First-principles data

the V adatom on Al-terminated D022 Al3V(101) (ideal cut, lowest-energy termination) was studied in r2SCAN meta-GGA (remark: not checked against measurements; its lowest form is V on Al's site plus Al adatom; uses lower magnetic states in which it wasn't relaxed; this ideal face wouldn't be stable in equilibrium), where its E_f^eff at 300 °C (relative to stoichiometric bulk) equals 0.25 eV. Within r2SCAN+rVV10, one H2 molecule in amorphous Si2N2O (at one cell's lowest site, centred 3.18 Å from the nearest atom of the undisturbed glass, closest contact H to O 2.82 Å) (remark: not checked against measurements; a learned potential made the glass) is found to have a dissolution energy (referenced to the free gas, negative if favorable) of -0.19 eV and a zero-point energy (ZPE) contribution to the energy of solution of 0.06 eV.